Computed values

When trigonal MnRhVO6 [P-31c] is calculated with r2SCAN+U, the nearest neighbours (V–O) is 1.88 Å, the nearest neighbours (Mn–O) is 1.90 Å and the nearest neighbours (Rh–O) is 2.00 Å.
We ran r2SCAN meta-GGA on orthorhombic Ba12MgAg5 [Immm] and found that its nearest neighbours (Ag–Ag) is 2.87 Å, its nearest neighbours (Ba–Ag) is 3.40 Å and its nearest neighbours (Ba–Mg) is 3.94 Å.
When monoclinic Rb3Pm2SmO6 [C2/m] is calculated with r2SCAN meta-GGA, the nearest neighbours (Sm–O) is 2.38 Å, the nearest neighbours (Pm–O) is 2.40 Å and the nearest neighbours (Rb–O) is 2.94 Å.
When hexagonal Ba2Sr3Si7 [P-62m] is calculated with r2SCAN meta-GGA, the nearest neighbours (Si–Si) is 2.43 Å, the nearest neighbours (Sr–Si) is 3.20 Å and the nearest neighbours (Ba–Si) is 3.55 Å.
We ran r2SCAN+rVV10 on C15H14InNOS [P-1] and found that its nearest neighbours (H–C) is 1.08 Å, its nearest neighbours (N–C) is 1.31 Å, its nearest neighbours (C–O) is 1.32 Å, its nearest neighbours (C–C) is 1.38 Å, its nearest neighbours (C–S) is 1.72 Å and its nearest neighbours (In–C) is 2.15 Å.
When monoclinic Mn2Fe [Cm] is calculated with r2SCAN meta-GGA, the nearest neighbours (Fe–Fe) is 2.42 Å, the nearest neighbours (Mn–Fe) is 2.52 Å and the nearest neighbours (Mn–Mn) is 2.53 Å.
When rhombohedral YFe2Co [R-3m] is calculated with r2SCAN meta-GGA, the nearest neighbours (Fe–Co) is 2.44 Å, the nearest neighbours (Y–Fe) is 2.97 Å and the nearest neighbours (Y–Co) is 2.98 Å.
When monoclinic Ta2Se9 [C2/c] is calculated with r2SCAN+rVV10, the nearest neighbours (Se–Se) is 2.33 Å and the nearest neighbours (Ta–Se) is 2.63 Å.
When tetragonal NdTeF [P4/nmm] is calculated with r2SCAN meta-GGA, the nearest neighbours (Nd–F) is 2.58 Å and the nearest neighbours (Nd–Te) is 3.21 Å.
When trigonal BiTiTeO6 [P-31c] is calculated with r2SCAN meta-GGA, the nearest neighbours (Ti–O) is 1.98 Å, the nearest neighbours (Te–O) is 2.02 Å and the nearest neighbours (Bi–O) is 2.39 Å.
When tetragonal TbRh4B4 [P42/nmc] is calculated with r2SCAN meta-GGA, the nearest neighbours (B–B) is 1.80 Å, the nearest neighbours (Rh–B) is 2.19 Å and the nearest neighbours (Tb–Rh) is 2.95 Å.
We ran r2SCAN meta-GGA on PtP2O7 [P-1] and found that its nearest neighbours (P–O) is 1.52 Å and its nearest neighbours (Pt–O) is 1.98 Å.
We ran r2SCAN+rVV10 on UBr3F [C2/m] and found that its nearest neighbours (U–F) is 2.02 Å and its nearest neighbours (U–Br) is 2.80 Å.
When CsMnTc2O8 [C2/m] is calculated with r2SCAN meta-GGA, the nearest neighbours (Tc–O) is 1.72 Å, the nearest neighbours (Mn–O) is 2.03 Å and the nearest neighbours (Cs–O) is 3.17 Å.
We ran r2SCAN meta-GGA on tetragonal K2NpF8 [I4/mmm] and found that its nearest neighbours (Np–F) is 2.11 Å and its nearest neighbours (K–F) is 2.71 Å.
We ran r2SCAN meta-GGA on tetragonal La3Ge2 [P4/mbm] and found that its nearest neighbours (Ge–Ge) is 2.65 Å and its nearest neighbours (La–Ge) is 3.23 Å.
When Hf2GaC [R3m] is calculated with r2SCAN meta-GGA, the nearest neighbours (Hf–C) is 2.24 Å and the nearest neighbours (Hf–Ga) is 2.95 Å.
When tetragonal KAc5Se8 [I-4] is calculated with r2SCAN+rVV10, the nearest neighbours (Ac–Se) is 3.12 Å and the nearest neighbours (K–Se) is 3.23 Å.
When hexagonal Mg5AgAu3 [P63/mcm] is calculated with r2SCAN meta-GGA, the nearest neighbours (Mg–Au) is 2.70 Å, the nearest neighbours (Mg–Ag) is 2.85 Å and the nearest neighbours (Mg–Mg) is 2.88 Å.
When CsRaVSe4 [P21/m] is calculated with r2SCAN+rVV10, the nearest neighbours (V–Se) is 2.25 Å, the nearest neighbours (Ra–Se) is 3.35 Å and the nearest neighbours (Cs–Se) is 3.64 Å.
When tetragonal ScZrPd2 [P4/mmm] is calculated with r2SCAN meta-GGA, the nearest neighbours (Sc–Pd) is 2.88 Å and the nearest neighbours (Zr–Pd) is 2.88 Å.
We ran r2SCAN+rVV10 on orthorhombic CeNpSe2S [Cmcm] and found that its nearest neighbours (Np–S) is 2.74 Å, its nearest neighbours (Ce–S) is 2.82 Å and its nearest neighbours (Np–Se) is 2.92 Å.
We ran r2SCAN+U on triclinic NiAlW2O8 [P1] and found that its nearest neighbours (W–O) is 1.81 Å, its nearest neighbours (Al–O) is 1.85 Å and its nearest neighbours (Ni–O) is 1.97 Å.
When Li2NpCl6 [P42/mnm] is calculated with r2SCAN meta-GGA, the nearest neighbours (Li–Cl) is 2.58 Å and the nearest neighbours (Np–Cl) is 2.61 Å.